amorphous SiO₂ with 4.1 OH/nm², tetraisopropoxohafnium adsorbed on a full inhibitor layer of bis(dimethylamino)dimethylsilane (bound by SiMe2(NMe2)2 + H* → SiC4H12N* + C2H7N; 2.1 per nm²), supercell area of 1.45 nm²; transition-state theory on rev-vdW-DF2//r2SCAN+rVV10 (remark: not checked against measurements; one patch of a glass that a learned potential made; the slab has a lower form; with estimated vibrations); log10 of the molecular desorption rate constant in s⁻¹ at 150 °C 11.7